r²SCAN shifted to the HSE06 gap predicts that Li₂NiH₅ (Cmcm) has an a-axis refractive index at 589 nm of 0.98, a b-axis refractive index at 589 nm of 1.97 and a refractive index at 589 nm for light polarized along c of 2.08.
r²SCAN shifted to the HSE06 gap gives Sr₂RhRuO₆ (R3̄) an ordinary-ray index of refraction at a wavelength of 589 nm of 4.53 and a refractive index at 589 nm for light polarized along c of 4.73.
r²SCAN+rVV10 shifted to the HSE06 gap gives Nd₂NI₃ (C2/m) a b-axis refractive index at 589 nm of 2.41, a n at 589 nm along the indicatrix axis 25° from the crystallographic c axis of 2.42 and a refractive index at 589 nm in a direction 57° from the a axis of 2.51.
r²SCAN+rVV10 shifted to the HSE06 gap predicts that C₁₆H₁₆N₂O (P1̄) has a refractive index at 589 nm in a direction 32° from the a axis of 1.75, a refractive index at 589 nm in a direction 60° from the a axis of 1.85 and a n at 589 nm along the indicatrix axis 19° from the crystallographic c axis of 2.30.
r²SCAN+rVV10 shifted to the HSE06 gap predicts that CeCdI₆ (P3̄1m) has an ordinary-ray index of refraction at a wavelength of 589 nm of 2.90 and a refractive index at 589 nm for light polarized along c of 2.69.
r²SCAN+U shifted to the HSE06 gap predicts that La₂MoO₅ (I4/m) has an ordinary-ray index of refraction at a wavelength of 589 nm of 2.38 and a refractive index at 589 nm for light polarized along c of 3.15.
r²SCAN shifted to the HSE06 gap gives TlGeF₅ (C2/c) a refractive index along a* (λ = 589 nm) of 1.62, a b-axis refractive index at 589 nm of 1.62 and a refractive index at 589 nm for light polarized along c of 1.65.
r²SCAN shifted to the HSE06 gap predicts that BaPd(SO₄)₂ (C2/m) has an index of refraction at 589 nm approximately perpendicular to the bc-plane of 1.60, a b-axis refractive index at 589 nm of 1.74 and a n at 589 nm along the indicatrix axis 10° from the crystallographic c axis of 1.76.
r²SCAN shifted to the HSE06 gap gives NaBCl4 (I-42m) an ordinary-ray index of refraction at a wavelength of 589 nm of 1.65 and a refractive index at 589 nm for light polarized along c of 1.66.
r²SCAN shifted to the HSE06 gap predicts that Li3CuO3 (P42/mnm) has an ordinary-ray index of refraction at a wavelength of 589 nm of 2.49 and a refractive index at 589 nm for light polarized along c of 1.73.
r²SCAN shifted to the HSE06 gap predicts that CaPbAc₂O₆ (P2₁/c) has a refractive index at 589 nm nearly normal to the ab plane of 2.06, a b-axis refractive index at 589 nm of 2.09 and a refractive index at 589 nm in a direction 8° from the a axis of 2.10.
r²SCAN+rVV10 shifted to the HSE06 gap gives C8H10N4O2 (P-1) a n(589 nm) at 24° from the b axis of 1.53, a refractive index at 589 nm in a direction 27° from the a axis of 1.92 and a n at 589 nm along the indicatrix axis 45° from the crystallographic c axis of 3.32.
r²SCAN shifted to the HSE06 gap predicts that CuSiAsS (R3m) has an ordinary-ray index of refraction at a wavelength of 589 nm of 3.62 and a refractive index at 589 nm for light polarized along c of 3.78.
r²SCAN shifted to the HSE06 gap predicts that K2Al(SO4)F3 (Pbcn) has an a-axis refractive index at 589 nm of 1.49, a b-axis refractive index at 589 nm of 1.48 and a refractive index at 589 nm for light polarized along c of 1.48. In experiments on K2Al(SO4)F3 (phase not stated), the refractive index is 1.445 (at 589 nm, only one index listed).
r²SCAN+rVV10 shifted to the HSE06 gap predicts that SnAs4Se7 (P-3m1) has an ordinary-ray index of refraction at a wavelength of 589 nm of 5.86 and a refractive index at 589 nm for light polarized along c of 7.72.
r²SCAN+U shifted to the HSE06 gap gives AcCoPaO₅ (C2/c) a n at 589 nm along the indicatrix axis 18° from the crystallographic c axis of 1.95, a b-axis refractive index at 589 nm of 2.03 and a refractive index at 589 nm in a direction 39° from the a axis of 2.04.
r²SCAN shifted to the HSE06 gap predicts that Ac₂O₂(CN₂) (P3̄m1) has an ordinary-ray index of refraction at a wavelength of 589 nm of 1.85 and a refractive index at 589 nm for light polarized along c of 2.15.
r²SCAN+rVV10 shifted to the HSE06 gap predicts that K₂Ba₃Br₈ (Cmmm) has an a-axis refractive index at 589 nm of 1.78, a b-axis refractive index at 589 nm of 1.76 and a refractive index at 589 nm for light polarized along c of 1.78.
r²SCAN+U+rVV10 shifted to the HSE06 gap gives HgTiI₃ (P6̄c2) an ordinary-ray index of refraction at a wavelength of 589 nm of 2.55 and a refractive index at 589 nm for light polarized along c of 2.71.
r²SCAN+U shifted to the HSE06 gap gives TlAg₂UCl₈ (P1̄) a n(589 nm) at 6° from the b axis of 1.94, an index of refraction at 589 nm approximately perpendicular to the bc-plane of 2.07 and a refractive index at 589 nm nearly normal to the ab plane of 2.12.
r²SCAN shifted to the HSE06 gap gives KLiZnS₂ (I4̄m2) an ordinary-ray index of refraction at a wavelength of 589 nm of 2.14 and a refractive index at 589 nm for light polarized along c of 2.09.
r²SCAN+rVV10 shifted to the HSE06 gap predicts that RbPbSmBr₆ (P3̄1c) has an ordinary-ray index of refraction at a wavelength of 589 nm of 1.93 and a refractive index at 589 nm for light polarized along c of 1.88.
r²SCAN+rVV10 shifted to the HSE06 gap predicts that Tl₂CdGeBr₆ (R3) has an ordinary-ray index of refraction at a wavelength of 589 nm of 2.45 and a refractive index at 589 nm for light polarized along c of 2.40.
r²SCAN+rVV10 shifted to the HSE06 gap predicts that CsZnScS₃ (Cmcm) has an a-axis refractive index at 589 nm of 2.41, a b-axis refractive index at 589 nm of 2.25 and a refractive index at 589 nm for light polarized along c of 2.41.